Simulation summary

[r2SCAN+U] CsMnGa₂(PO₄)₃·2H₂O (space group C2/c, #15): vibrational contribution to the free energy at 50 K = 122 meV/atom, vibrational contribution to the free energy at 100 K = 120 meV/atom, vibrational contribution to the free energy at 200 K = 112 meV/atom, vibrational contribution to the free energy at 298 K = 98 meV/atom, vibrational contribution to the free energy at 600 K = 24 meV/atom, vibrational contribution to the free energy at 1000 K = -121 meV/atom
[r2SCAN] CaRh2B2 (space group Fddd): vibrational contribution to the free energy at 50 K = 58 meV/atom, vibrational contribution to the free energy at 100 K = 56 meV/atom, vibrational contribution to the free energy at 200 K = 45 meV/atom, vibrational contribution to the free energy at 298 K = 26 meV/atom, vibrational contribution to the free energy at 600 K = -71 meV/atom, vibrational contribution to the free energy at 1000 K = -256 meV/atom
[r2SCAN+U] Ca₃Ge₃Mo₂O₁₂ (space group Ia3̄d, #230): vibrational contribution to the free energy at 50 K = 70 meV/atom, vibrational contribution to the free energy at 100 K = 69 meV/atom, vibrational contribution to the free energy at 200 K = 61 meV/atom, vibrational contribution to the free energy at 298 K = 46 meV/atom, vibrational contribution to the free energy at 600 K = -35 meV/atom, vibrational contribution to the free energy at 1000 K = -198 meV/atom
[r2SCAN+rVV10] SnCdTl₂Te₄ (space group I4̄2m, #121): vibrational contribution to the free energy at 50 K = 12 meV/atom, vibrational contribution to the free energy at 100 K = 1 meV/atom, vibrational contribution to the free energy at 200 K = -38 meV/atom, vibrational contribution to the free energy at 298 K = -88 meV/atom, vibrational contribution to the free energy at 600 K = -286 meV/atom, vibrational contribution to the free energy at 1000 K = -609 meV/atom
[r2SCAN] V₄SiTe₄S₄ (space group F4̄3m, #216): vibrational contribution to the free energy at 50 K = 38 meV/atom, vibrational contribution to the free energy at 100 K = 35 meV/atom, vibrational contribution to the free energy at 200 K = 18 meV/atom, vibrational contribution to the free energy at 298 K = -9 meV/atom, vibrational contribution to the free energy at 600 K = -133 meV/atom, vibrational contribution to the free energy at 1000 K = -356 meV/atom
[r2SCAN] magnesium pyrosulfate (MgS₂O₇) (space group P1̄, #2): vibrational contribution to the free energy at 50 K = 100 meV/atom, vibrational contribution to the free energy at 100 K = 99 meV/atom, vibrational contribution to the free energy at 200 K = 91 meV/atom, vibrational contribution to the free energy at 298 K = 77 meV/atom, vibrational contribution to the free energy at 600 K = 5 meV/atom, vibrational contribution to the free energy at 1000 K = -140 meV/atom
[r2SCAN] KSbO3-type Ru₃Bi₃O₁₁: vibrational contribution to the free energy at 50 K = 62 meV/atom, vibrational contribution to the free energy at 100 K = 60 meV/atom, vibrational contribution to the free energy at 200 K = 48 meV/atom, vibrational contribution to the free energy at 298 K = 29 meV/atom, vibrational contribution to the free energy at 600 K = -65 meV/atom, vibrational contribution to the free energy at 1000 K = -246 meV/atom
[r2SCAN] CrScMgS₄ (space group Imma, #74): vibrational contribution to the free energy at 50 K = 45 meV/atom, vibrational contribution to the free energy at 100 K = 43 meV/atom, vibrational contribution to the free energy at 200 K = 31 meV/atom, vibrational contribution to the free energy at 298 K = 10 meV/atom, vibrational contribution to the free energy at 600 K = -96 meV/atom, vibrational contribution to the free energy at 1000 K = -294 meV/atom
[r2SCAN] orthorhombic Y₃Ge₅: vibrational contribution to the free energy at 50 K = 26 meV/atom, vibrational contribution to the free energy at 100 K = 21 meV/atom, vibrational contribution to the free energy at 200 K = 0.0 meV/atom, vibrational contribution to the free energy at 298 K = -33 meV/atom, vibrational contribution to the free energy at 600 K = -178 meV/atom, vibrational contribution to the free energy at 1000 K = -430 meV/atom
[r2SCAN+U] MnCa₂SbO₆ (space group P1̄, #2): vibrational contribution to the free energy at 50 K = 65 meV/atom, vibrational contribution to the free energy at 100 K = 63 meV/atom, vibrational contribution to the free energy at 200 K = 55 meV/atom, vibrational contribution to the free energy at 298 K = 40 meV/atom, vibrational contribution to the free energy at 600 K = -45 meV/atom, vibrational contribution to the free energy at 1000 K = -213 meV/atom
[r2SCAN] MnP-type nickel monosilicide: vibrational contribution to the free energy at 50 K = 49 meV/atom, vibrational contribution to the free energy at 100 K = 48 meV/atom, vibrational contribution to the free energy at 200 K = 38 meV/atom, vibrational contribution to the free energy at 298 K = 19 meV/atom, vibrational contribution to the free energy at 600 K = -79 meV/atom, vibrational contribution to the free energy at 1000 K = -267 meV/atom
[r2SCAN+rVV10] ordered Mg₀.₄Cd₀.₆Se (space group I4̄m2, #119): vibrational contribution to the free energy at 50 K = 27 meV/atom, vibrational contribution to the free energy at 100 K = 21 meV/atom, vibrational contribution to the free energy at 200 K = -3 meV/atom, vibrational contribution to the free energy at 298 K = -38 meV/atom, vibrational contribution to the free energy at 600 K = -188 meV/atom, vibrational contribution to the free energy at 1000 K = -447 meV/atom
[r2SCAN+rVV10] SnB₂O₃F₂ (space group P31m, #157): vibrational contribution to the free energy at 50 K = 100 meV/atom, vibrational contribution to the free energy at 100 K = 98 meV/atom, vibrational contribution to the free energy at 200 K = 91 meV/atom, vibrational contribution to the free energy at 298 K = 79 meV/atom, vibrational contribution to the free energy at 600 K = 11 meV/atom, vibrational contribution to the free energy at 1000 K = -129 meV/atom
[r2SCAN+U] VYO₃ (space group C2/c, #15): vibrational contribution to the free energy at 50 K = 65 meV/atom, vibrational contribution to the free energy at 100 K = 63 meV/atom, vibrational contribution to the free energy at 200 K = 55 meV/atom, vibrational contribution to the free energy at 298 K = 40 meV/atom, vibrational contribution to the free energy at 600 K = -44 meV/atom, vibrational contribution to the free energy at 1000 K = -211 meV/atom
[r2SCAN] WAl4 (space group Cm): vibrational contribution to the free energy at 50 K = 46 meV/atom, vibrational contribution to the free energy at 100 K = 44 meV/atom, vibrational contribution to the free energy at 200 K = 32 meV/atom, vibrational contribution to the free energy at 298 K = 11 meV/atom, vibrational contribution to the free energy at 600 K = -94 meV/atom, vibrational contribution to the free energy at 1000 K = -291 meV/atom
[r2SCAN+rVV10] TiAg₄Te₄ (space group I4̄2m, #121): vibrational contribution to the free energy at 50 K = 19 meV/atom, vibrational contribution to the free energy at 100 K = 11 meV/atom, vibrational contribution to the free energy at 200 K = -20 meV/atom, vibrational contribution to the free energy at 298 K = -62 meV/atom, vibrational contribution to the free energy at 600 K = -236 meV/atom, vibrational contribution to the free energy at 1000 K = -525 meV/atom
[r2SCAN] BaGeB2S6 (space group P1): vibrational contribution to the free energy at 50 K = 57 meV/atom, vibrational contribution to the free energy at 100 K = 55 meV/atom, vibrational contribution to the free energy at 200 K = 42 meV/atom, vibrational contribution to the free energy at 298 K = 22 meV/atom, vibrational contribution to the free energy at 600 K = -79 meV/atom, vibrational contribution to the free energy at 1000 K = -268 meV/atom
[r2SCAN] IrCaF₆ (space group R3̄, #148): vibrational contribution to the free energy at 50 K = 49 meV/atom, vibrational contribution to the free energy at 100 K = 45 meV/atom, vibrational contribution to the free energy at 200 K = 30 meV/atom, vibrational contribution to the free energy at 298 K = 6 meV/atom, vibrational contribution to the free energy at 600 K = -108 meV/atom, vibrational contribution to the free energy at 1000 K = -316 meV/atom
[r2SCAN] CaSnS3 (space group R-3): vibrational contribution to the free energy at 50 K = 36 meV/atom, vibrational contribution to the free energy at 100 K = 33 meV/atom, vibrational contribution to the free energy at 200 K = 17 meV/atom, vibrational contribution to the free energy at 298 K = -9 meV/atom, vibrational contribution to the free energy at 600 K = -132 meV/atom, vibrational contribution to the free energy at 1000 K = -355 meV/atom
[r2SCAN+rVV10] RbMgP (space group P4/nmm): vibrational contribution to the free energy at 50 K = 33 meV/atom, vibrational contribution to the free energy at 100 K = 29 meV/atom, vibrational contribution to the free energy at 200 K = 10 meV/atom, vibrational contribution to the free energy at 298 K = -20 meV/atom, vibrational contribution to the free energy at 600 K = -153 meV/atom, vibrational contribution to the free energy at 1000 K = -388 meV/atom
[r2SCAN+rVV10] CuLaSe₂ (space group P2₁/c, #14): vibrational contribution to the free energy at 50 K = 22 meV/atom, vibrational contribution to the free energy at 100 K = 16 meV/atom, vibrational contribution to the free energy at 200 K = -10 meV/atom, vibrational contribution to the free energy at 298 K = -48 meV/atom, vibrational contribution to the free energy at 600 K = -207 meV/atom, vibrational contribution to the free energy at 1000 K = -478 meV/atom
[r2SCAN] In₅CoTm (space group P4/mmm, #123): vibrational contribution to the free energy at 50 K = 21 meV/atom, vibrational contribution to the free energy at 100 K = 15 meV/atom, vibrational contribution to the free energy at 200 K = -11 meV/atom, vibrational contribution to the free energy at 298 K = -49 meV/atom, vibrational contribution to the free energy at 600 K = -209 meV/atom, vibrational contribution to the free energy at 1000 K = -481 meV/atom
[r2SCAN] CsNa₂Be₆B₅O₁₅ (space group C2, #5): vibrational contribution to the free energy at 50 K = 111 meV/atom, vibrational contribution to the free energy at 100 K = 109 meV/atom, vibrational contribution to the free energy at 200 K = 103 meV/atom, vibrational contribution to the free energy at 298 K = 91 meV/atom, vibrational contribution to the free energy at 600 K = 27 meV/atom, vibrational contribution to the free energy at 1000 K = -105 meV/atom
[r2SCAN] GaZn₂AgSe₄ (space group Pm, #6): vibrational contribution to the free energy at 50 K = 25 meV/atom, vibrational contribution to the free energy at 100 K = 19 meV/atom, vibrational contribution to the free energy at 200 K = -5 meV/atom, vibrational contribution to the free energy at 298 K = -41 meV/atom, vibrational contribution to the free energy at 600 K = -193 meV/atom, vibrational contribution to the free energy at 1000 K = -455 meV/atom
[r2SCAN+rVV10] rubidium disulfide (Rb₂S₂) (space group P6̄2m, #189): vibrational contribution to the free energy at 50 K = 23 meV/atom, vibrational contribution to the free energy at 100 K = 16 meV/atom, vibrational contribution to the free energy at 200 K = -12 meV/atom, vibrational contribution to the free energy at 298 K = -51 meV/atom, vibrational contribution to the free energy at 600 K = -215 meV/atom, vibrational contribution to the free energy at 1000 K = -492 meV/atom
[r2SCAN] ilmenite cadmium metastannate: vibrational contribution to the free energy at 50 K = 61 meV/atom, vibrational contribution to the free energy at 100 K = 59 meV/atom, vibrational contribution to the free energy at 200 K = 48 meV/atom, vibrational contribution to the free energy at 298 K = 30 meV/atom, vibrational contribution to the free energy at 600 K = -64 meV/atom, vibrational contribution to the free energy at 1000 K = -244 meV/atom
[r2SCAN+rVV10] CsI3 (space group Pnma): vibrational contribution to the free energy at 50 K = 8 meV/atom, vibrational contribution to the free energy at 100 K = -5 meV/atom, vibrational contribution to the free energy at 200 K = -47 meV/atom, vibrational contribution to the free energy at 298 K = -102 meV/atom, vibrational contribution to the free energy at 600 K = -314 meV/atom, vibrational contribution to the free energy at 1000 K = -656 meV/atom
[r2SCAN] RhBiS (space group P2₁3, #198): vibrational contribution to the free energy at 50 K = 34 meV/atom, vibrational contribution to the free energy at 100 K = 31 meV/atom, vibrational contribution to the free energy at 200 K = 14 meV/atom, vibrational contribution to the free energy at 298 K = -14 meV/atom, vibrational contribution to the free energy at 600 K = -142 meV/atom, vibrational contribution to the free energy at 1000 K = -370 meV/atom
[r2SCAN+U] Ru₂NiSr₆O₁₂ (space group C2/m, #12): vibrational contribution to the free energy at 50 K = 55 meV/atom, vibrational contribution to the free energy at 100 K = 53 meV/atom, vibrational contribution to the free energy at 200 K = 41 meV/atom, vibrational contribution to the free energy at 298 K = 21 meV/atom, vibrational contribution to the free energy at 600 K = -79 meV/atom, vibrational contribution to the free energy at 1000 K = -269 meV/atom
[r2SCAN] TiMn2 (space group P63/mmc): vibrational contribution to the free energy at 50 K = 39 meV/atom, vibrational contribution to the free energy at 100 K = 37 meV/atom, vibrational contribution to the free energy at 200 K = 25 meV/atom, vibrational contribution to the free energy at 298 K = 2 meV/atom, vibrational contribution to the free energy at 600 K = -110 meV/atom, vibrational contribution to the free energy at 1000 K = -317 meV/atom
[r2SCAN] NbNaKOF₅ (space group Pna2₁, #33): vibrational contribution to the free energy at 50 K = 50 meV/atom, vibrational contribution to the free energy at 100 K = 47 meV/atom, vibrational contribution to the free energy at 200 K = 32 meV/atom, vibrational contribution to the free energy at 298 K = 8 meV/atom, vibrational contribution to the free energy at 600 K = -105 meV/atom, vibrational contribution to the free energy at 1000 K = -311 meV/atom
[r2SCAN] Sc₂Ba₂O₅ (space group Pnma, #62): vibrational contribution to the free energy at 50 K = 53 meV/atom, vibrational contribution to the free energy at 100 K = 50 meV/atom, vibrational contribution to the free energy at 200 K = 38 meV/atom, vibrational contribution to the free energy at 298 K = 17 meV/atom, vibrational contribution to the free energy at 600 K = -86 meV/atom, vibrational contribution to the free energy at 1000 K = -279 meV/atom